We ran DFT (r2SCAN) on a self-trapped hole center in the peroxide configuration (q = +2) in a low-density (5.53 g/cm³) a-InGaZnO4 model (charge +2, as a peroxide ion, with O bonded to Zn at 2.02 Å, In at 2.23 Å, Zn at 2.40 Å, and O bonded to Zn at 2.11 Å, Ga at 2.12 Å, Zn at 2.21 Å) (remark: a learned potential made the glass; the holes would rather be in the valence band) and found that its oxygen–oxygen bond length is 1.506 Å, its highest harmonic LVM wavenumber of the defect in a rigid host is 835 1/cm and its average Bader effective charge of the O in question is -0.71 e.